Simulation summary

[r2SCAN+D4] Sc2O2ICl (Pmm2, no. 25): net magnetic moment μ = 0.0 μB per atom